Computed values

- hydroxylated α-cristobalite SiO2(101) with 4.9 single silanols per nm², reaction O-MoCl4* + iPrOH → O-MoCl3(OiPr)* + HCl (co-reactant's ligand exchange; following O-H* + MoCl5 → O-MoCl4* + HCl; the grafted Mo is bonded to one O of the surface), 1.63 nm² cell: r²SCAN+rVV10 (remark: not checked against measurements) adsorption energy before reaction (negative if bound) -1.26 eV, reaction energy (from the separated reactants to the separated products) 0.03 eV, reaction energy (from the separated reactants to the separated products, at the best site found) -0.63 eV, reaction energy (from the separated reactants to the adsorbed products, before desorption) -0.45 eV, desorption energy of the gaseous product 0.48 eV
- (2×1)-reconstructed Si(100) carrying one H on every dimer atom, etch step (*Si)2SiF2 + HCl(g) → (*Si)SiClF2 + *SiH (HCl breaking the Si-Si back bond; once the site has reacted with 1 HF), 1.18 nm² cell: rev-vdW-DF2//r²SCAN+rVV10 (remark: not checked against measurements) adsorption energy before reaction (negative if bound) -0.20 eV, reaction energy (from the separated reactants to the product) -0.63 eV